DFT results

Pb4 S2 Se1 Te1 in Pmmm was studied in DFT (r2SCAN) (remark: doubtful: the cell and its end members may not have kept one structure), where its energy of mixing from Pb4S3Se and Pb4Te3Se in the Pmmm structure equals 42.96 meV/atom.